## amorphous InGaZnO4 cooled from the melt at 270 K/ps, O atom (bonded to 2 In and 2 Zn; 3.86 Å from the defect) at interstitial H (charge -1; as a hydroxyl; nearest metals Ga at 2.5 Å, In at 2.7 Å, Zn at 3.0 Å, In at 3.4 Å and In at 3.5 Å)
r²SCAN results
remark: not checked against measurements; a learned potential made the glass; it may ionize in a larger cell; metals trap two of the electrons, and in HSE06 such forms are almost never as stable as charge +1; without the cell's charged background, about 0.2 eV higher per unit of positive charge; with the core hole its sign may differ
initial-state chemical shift of the O 1s binding energy from its mean in the defect-free film: 0.40 eV
initial-state O 1s core-level binding energy shift relative to the same atom in the defect-free structure: 0.37 eV

## amorphous In-Ga-Zn oxide (In:Ga:Zn = 1:3:6), O atom (bonded to 4 Zn; 3.38 Å from the defect) at an O vacancy (charge +2; the missing O was bonded to 1 Ga and 3 Zn; nearest metals Zn at 1.9 Å, Zn at 2.4 Å, Ga at 2.8 Å, Zn at 3.0 Å and Zn at 3.1 Å)
r²SCAN results
remark: not checked against measurements; a learned potential made the glass; without the cell's charged background, about 0.2 eV higher per unit of positive charge; with the core hole its sign may differ
initial-state chemical shift of the O 1s binding energy from its mean in the defect-free film: 0.41 eV
initial-state O 1s core-level binding energy shift relative to the same atom in the defect-free structure: 0.24 eV